Simulation summary

Within HSE06@PBE, ordered Hf0.5Zr0.5O2 in No. 88 is found to have a computed minimum direct band gap of 6.358 eV. Within DFT-PBEsol, Fe6Co5Pd in Pmmm is found to have a D_calc of 8.951 g/cm3, a mean distance to the closest neighbouring atom of 2.427 Å, a lattice parameter a of 2.799 Å, a lattice parameter b of 5.682 Å, a lattice parameter c of 8.588 Å and a ⟨d⟩ from the Pd site to its 8 NNs of 2.560 Å. Within PET-OMAD-S (machine-learned potential), Cs2Pb2Cl3I3 in No. 115 is found to have a formation enthalpy of -1.29 eV atom⁻¹. Within Stillinger-Weber (force field), Cd3Zn5S5Se3 in No. 8 is found to have a lowest optical phonon frequency at Γ (imaginary shown as negative) of 58.24 cm^-1. A two-dimensional crystal of VS2 (uniaxial strain of +3% in the sheet plane, transverse to the shortest primitive vector, no Poisson relaxation) was studied in DFT (LDA), where its WF equals 5.68 eV. Within DFT-PBE, WVSe4 in No. 65 is found to have a D_calc of 7.163 g/cm3, a mean distance to the closest neighbouring atom of 2.482 Å, a lattice parameter a of 8.604 Å, a lattice parameter b of 8.756 Å, a lattice parameter c of 3.389 Å and a ⟨d⟩ from the Se site to its 3 NNs of 2.497 Å. Within rVV10, WSeTe in No. 186 is found to have a Hill shear modulus of 31.95 GPa, a Hill-averaged Young's modulus of 78.03 GPa, a stiffness matrix element C11 of 147.1 GPa, a stiffness matrix element C12 of 30.07 GPa and a stiffness matrix element C13 of 14.64 GPa. YScIn2N4 in P2/m was studied in DFT-PBEsol, where its average volume per atom equals 12.6 Å^3/atom. Sr3MgNb2O9 in No. 164 (+1% [11-20] uniaxial strain, lateral dimensions fixed) was studied in SCAN (remark: doubtful: it includes the strain energy of another functional's geometry), where its strain energy per atom equals 2.365 meV/atom. Within PBE+D3(BJ), Ta2Mo2S5Se3 in No. 6 ((001) biaxial strain, ε∥ = +1%, ε⊥ = 0) (remark: doubtful) is found to have an electronic DOS in a window of about ±0.4 eV centered on the Fermi energy of 0.453 states/eV per atom. Within PET-OMAD-S (machine-learned potential), Mg4TlSb in R-3m is found to have a lowest optical phonon frequency at Γ (imaginary shown as negative) of 58.43 cm^-1. GeSi11 in No. 25 (+1% strain applied along the [010] axis) was studied in GFN1-xTB (tight binding) (remark: without LO-TO splitting), where its ω_max(Γ) equals 440 cm^-1. Hf2TiN3 in No. 12 (+2.4% strain applied along the [001] axis) was studied in DFT-PBE, where its electronic DOS in a window of about ±0.4 eV centered on the Fermi energy equals 0.371 states/eV per atom, its strain energy per atom equals 6.805 meV/atom and its longitudinal stress in uniaxial tension (+) or compression (−) equals 8.212 GPa. LaSb2As3 in No. 187 (biaxially strained by -0.75% in the (10-10) plane) was studied in DFT (r2SCAN), where its average volume per atom equals 26.3 Å^3/atom. Within DFT-PBEsol, IrAg3 in No. 25 is found to have an average volume per atom of 15.9 Å^3/atom. GaAl2N3 in No. 186 was studied in revPBE+D3(BJ), where its reciprocal of the direction-averaged inverse hole effective mass equals 0.784 m_0.